Computed values

| Compound | Symmetry | System | Functional | Result | measured |
|---|---|---|---|---|---|
| CoNiGeSi | Pmm2 | (110) slab, 8.9 Å film | DFT-PBEsol | DOS within ~0.2 eV of E<sub>F</sub> 0.635 states/eV per atom | - |
| MnP-type CoP | - | (100) slab, 5.0 Å film | DFT-r2SCAN | surface energy σ 2.3 J m-2 | - |
| hexagonal close-packed Y | - | (10-10) slab, 6.2 Å film | DFT-PBEsol | computed E<sub>gap</sub> 0.0 eV | bulk Y (α, P63/mmc): band gap = 0 eV (a metal, no gap) |
| TiVGe4 | F222 | neutral Ti-on-V antisite, 36-atom cell | vdW-DF-cx | DOS within ~0.4 eV of E<sub>F</sub> 0.436 states/eV per atom | - |